Simulation summary

Calculations on a Si atom (bonded to 3 H and N, and to O of the surface) of intact adsorbed trisilylamine on anatase TiO2(001) hydroxylated to 4.7 terminal OH groups/nm² (surface coverage 0.78 nm⁻²) with r2SCAN ΔSCF on r2SCAN+rVV10 geometries (remark: its lab check passed, but had no case like this; the real surface's full reconstruction is left out) yield a core-level Si 2p3/2 binding energy (from the vacuum level of the adsorbate-free surface, calibrated to one measured line) of 106.61 eV.
Calculations on a surface Si atom (bonded to 3 N, and to N of the adsorbate; 0.2 Å below the adsorbate-free surface's top heavy atom; one of 2 alike) beside reacted SiMe2(NMe2)2 (split into C6H17N2Si (on N and Si) and H (on N)) on bare (0001) face of beta-Si3N4 (surface coverage 0.67 nm⁻²) with HSE06 ΔSCF on r2SCAN+rVV10 geometries (remark: its lab check passed, but had no case like this; the surface is metastable, as it has a lower form; other products may be lower) yield a core-level Si 2p3/2 binding energy (from the vacuum level of the adsorbate-free surface, calibrated to one measured line) of 107.56 eV and a core-level Si 2p3/2 binding-energy shift (relative to the substrate's own line) of 0.75 eV.
With PBEsol ΔSCF on r2SCAN+rVV10 geometries, we obtain for a surface Si atom (bonded to Si and 2 Ge, and to N of the adsorbate; 0.4 Å below the adsorbate-free surface's top heavy atom) beside intact adsorbed SiMe3(NMe2) on (100)-oriented Si0.5Ge0.5 with a bare surface (tilted dimers, p(2×2) superstructure) (surface coverage 0.82 nm⁻²) (remark: its lab check passed, but had no case like this; one random arrangement of the alloy) a core-level Si 2p3/2 binding energy (from the vacuum level of the adsorbate-free surface, calibrated to one measured line) of 104.94 eV and a core-level Si 2p3/2 binding-energy shift (relative to the substrate's own line) of 0.64 eV.
With RPBE ΔSCF on r2SCAN+rVV10 geometries, we obtain for a surface Si atom (bonded to 4 Ni and Si, and to N of the adsorbate; 0.1 Å above the adsorbate-free surface's top heavy atom) beside intact adsorbed SiH3(NEt2) on clean NiSi(010) (Pnma setting, b the shortest axis) (surface coverage 0.89 nm⁻²) (remark: its lab check passed, but had no case like this; the thin slab distorts; the surface is metastable, as it has a lower form) a core-level Si 2p3/2 binding energy (from the Fermi level, calibrated to one measured line) of 100.25 eV and a core-level Si 2p3/2 binding-energy shift (relative to the substrate's own line) of 0.57 eV.
With r2SCAN ΔSCF on r2SCAN+rVV10 geometries, we obtain for a surface Si atom (bonded to 3 Si, and to Zr of the adsorbate; 1.1 Å below the adsorbate-free surface's top heavy atom) beside reacted ZrCl4 (split into Cl3Zr (on Si) and Cl (on Si)) on clean Si(111)(2×2), adatom–rest-atom model (surface coverage 0.65 nm⁻²) (remark: its lab check passed, but had no case like this; the real surface's full reconstruction is left out; other products may be lower) a core-level Si 2p3/2 binding energy (from the vacuum level of the adsorbate-free surface, calibrated to one measured line) of 103.89 eV, a core-level Si 2p3/2 binding-energy shift (relative to the substrate's own line) of -0.19 eV, an initial-state part of the Si 2p3/2 shift (relative to the substrate's own line) of -0.11 eV and a final-state (screening) part of the Si 2p3/2 shift (relative to the substrate's own line) of -0.08 eV.
Calculations on a Si atom (in C4H12NSi; bonded to 2 H and N, and to O of the surface) of the adsorbed product of the step O-H* + SiH2(NEt2)2 → O-SiH2(NEt2)* + HNEt2 on Ge(100)-(2×1), with one OH and one H on each dimer, and every OH on the same side of the row (coverage 0.78 per nm²) with r2SCAN ΔSCF on r2SCAN+rVV10 geometries (remark: its lab check passed, but had no case like this; the product may have lower forms) yield a core-level Si 2p3/2 binding energy (from the vacuum level of the adsorbate-free surface, calibrated to one measured line) of 105.87 eV.
Calculations on a Si atom (in Cl3Si; bonded to 3 Cl, and to O of the surface) of the adsorbed product of the step O-H* + SiCl4 → O-SiCl3* + HCl on hydroxylated wurtzite ZnO(10-10), with 3.0 terminal OH, 3.0 bridging OH and 3.0 H2O per nm² (coverage 0.75 per nm²) with PBEsol ΔSCF on r2SCAN+rVV10 geometries (remark: its lab check passed, but had no case like this; the product may have lower forms) yield a core-level Si 2p3/2 binding energy (from the vacuum level of the adsorbate-free surface, calibrated to one measured line) of 107.57 eV.
Calculations on a Si atom (in C3H9Si; bonded to 3 C, and to N of the surface) of reacted SiMe3(OMe) (split into C3H9Si (on N) and CH3O (on Ta)) on TaN(100) (cubic, clean, distorted) (surface coverage 0.65 nm⁻²) with r2SCAN ΔSCF on r2SCAN+rVV10 geometries (remark: its lab check passed, but had no case like this; the thin slab distorts; the surface is metastable, as it has a lower form; the slab is probably too thin, so it may be 0.4 eV off; other products may be lower) yield a core-level Si 2p3/2 binding energy (from the Fermi level, calibrated to one measured line) of 101.40 eV.